{"compound": "cubic SnSi7", "space_group": "P-43m", "system": "P replacing Si (next to 4 Si), 1 of 28 replaced", "method": "PW91", "remark": "doubtful: it includes the strain energy of another functional's geometry", "substitution energy [eV]": 0.39}
{"compound": "tetragonal WGeSi", "space_group": "I4mm", "system": "Bi replacing Ge, 1 of 9 replaced", "method": "PET-MAD-S 1.6 (machine-learned potential)", "substitution energy [eV]": 3.28}
{"compound": "ZrTiInN", "space_group": "P-6m2", "system": "Cd substituting for In (next to 6 In and 6 Ti), 1 in 8", "method": "r2SCAN", "substitution energy [eV]": 0.31}
{"compound": "orthorhombic NbP", "space_group": "Imm2", "system": "Se replacing P (site 1 of 2), +0.75% (100) epitaxial strain, dopant fraction 1/18", "method": "LDA", "remark": "doubtful: it includes the strain energy of another functional's geometry", "substitution energy [eV]": 0.51}
{"compound": "Mg2PdAg", "space_group": "P4/mmm", "system": "Pb substituting for Ag, 1 in 8", "method": "MACE-MPA-0 (machine-learned potential)", "substitution energy [eV]": 0.58}
{"compound": "SnSi3", "space_group": "P-4m2", "system": "Ga substituting for Sn, 1 in 8", "method": "revPBE", "substitution energy [eV]": -0.13}
{"compound": "Si5C", "space_group": "I-4m2", "system": "As substituting for C, 1 in 5", "method": "PBE", "remark": "doubtful: it includes the strain energy of another functional's geometry", "substitution energy [eV]": -1.78}
{"compound": "orthorhombic TiO2", "space_group": "Cmmm", "system": "Bi replacing Ti (site 2 of 2), +3% (110) epitaxial strain, dopant fraction 1/8", "method": "LDA", "remark": "doubtful", "substitution energy [eV]": 6.86}
{"compound": "monoclinic H4CoO2Cl2", "space_group": "C2/m", "system": "Ni replacing Co, 1 of 4 replaced", "method": "r2SCAN", "substitution energy [eV]": 0.00}
{"compound": "TaMoN2", "space_group": "P63/mmc", "system": "O substituting for N, 1 in 16", "method": "PBE", "substitution energy [eV]": -1.06}
{"compound": "GaN", "system": "Ta replacing Ga, +0.75% (0001) epitaxial strain, dopant fraction 1/18", "method": "PET-OMat-S (machine-learned potential)", "substitution energy [eV]": 1.32}
{"compound": "orthorhombic SiGe", "space_group": "Pmma", "system": "In replacing Si, 1 of 16 replaced", "method": "PBE", "remark": "doubtful", "substitution energy [eV]": 0.87}
{"compound": "SnSi2N4", "space_group": "P21/m", "system": "Sb substituting for Si (site 2 of 2), 1 in 8", "method": "r2SCAN", "remark": "doubtful", "substitution energy [eV]": 6.04}
{"compound": "tetragonal WMoO6", "space_group": "P4mm", "system": "vanadium replacing W, 1 of 4 replaced", "method": "r2SCAN", "remark": "doubtful: the cell's symmetry or starting geometry may have kept it from a lower structure", "substitution energy [eV]": 1.69}
{"compound": "Cd3ZnS2Te2", "space_group": "Cmm2", "system": "Cu substituting for Zn, 1 in 4", "method": "MACE-MPA-0 (machine-learned potential)", "substitution energy [eV]": 0.97}
{"compound": "rhombohedral Y3Sc2Al2N7", "space_group": "R3m", "system": "C replacing N (site 2 of 7), 1 of 21 replaced", "method": "PBEsol", "remark": "doubtful: it includes the strain energy of another functional's geometry", "substitution energy [eV]": 4.15}
{"compound": "monoclinic Cd3Zn2S3Se2", "space_group": "Cm", "system": "Bi replacing S (next to 1 Cd and 3 Zn), 1 of 9 replaced", "method": "PBE", "remark": "doubtful: it includes the strain energy of another functional's geometry", "substitution energy [eV]": 3.28}
{"compound": "AlB2-type HfB2", "space_group": "P6/mmm", "system": "C replacing B, 1 of 16 replaced", "method": "r2SCAN", "substitution energy [eV]": 2.22}
{"compound": "TiSiC2", "space_group": "P3m1", "system": "Sb substituting for Si (site 1 of 2), 1 in 8", "method": "PBE", "substitution energy [eV]": 2.44}
{"compound": "pyrite-type SnO2", "space_group": "Pa-3", "system": "Cr replacing Sn, 1 of 8 replaced", "method": "optB88-vdW", "remark": "doubtful: it includes the strain energy of another functional's geometry", "substitution energy [eV]": -0.43}
{"compound": "Ga2AlN3", "space_group": "P63mc", "system": "Si substituting for Ga (site 1 of 2), 1 in 12", "method": "PBE", "substitution energy [eV]": 0.43}
{"compound": "BN", "system": "O replacing N in a sheet, 1 of 16 replaced", "method": "SevenNet-0+D3(BJ) (machine-learned potential)", "substitution energy [eV]": -1.79}
{"compound": "orthorhombic NaLiAg2Cl4", "space_group": "Pmm2", "system": "Cd replacing Li, 1 of 4 replaced", "method": "r2SCAN", "substitution energy [eV]": 3.18}
{"compound": "CuPt-ordered InGaSb2", "system": "Sn replacing In, 1 of 7 replaced", "method": "PET-MAD-S 1.6 (machine-learned potential)", "substitution energy [eV]": 0.50}